Calculated properties

| compound | symmetry | theory | ΔE_f [eV per atom] |
|---|---|---|---|
| S4Sc3 | Cmmm | r2SCAN | -2.21 |